{"formula": "orthorhombic NbVMoSi2", "sg": "Cmmm", "xc": "PET-MAD-S 1.6 (machine-learned potential)", "formation energy [eV per atom]": -0.53}
{"formula": "Ti2W5", "sg": "R-3m", "xc": "MS-B86bl", "remark": "doubtful: it includes the strain energy of another functional's geometry", "formation energy [eV per atom]": -0.08}
{"formula": "rhombohedral Sr3LaMgIn3", "sg": "R3m", "xc": "r²SCAN+SOC", "remark": "doubtful: it includes the strain energy of another functional's geometry", "formation energy [eV per atom]": -0.45}
{"formula": "rhombohedral Ga3AlP3Sb", "sg": "R3m", "xc": "r²SCAN+D4", "remark": "doubtful: it includes the strain energy of another functional's geometry", "formation energy [eV per atom]": -0.42}
{"formula": "cubic NiCuZnAl", "sg": "F-43m", "xc": "r2SCAN", "formation energy [eV per atom]": -0.33}
{"formula": "SrLaCuS3", "sg": "Cmcm", "xc": "LDA", "remark": "doubtful: it includes the strain energy of another functional's geometry", "formation energy [eV per atom]": -1.81}
{"formula": "CaCu5-type YCo5", "xc": "MACE-MPA-0 (machine-learned potential)", "formation energy [eV per atom]": -0.10}
{"formula": "hexagonal SrAu2Ga", "sg": "P6_3/mmc", "xc": "PBEsol", "formation energy [eV per atom]": -0.57}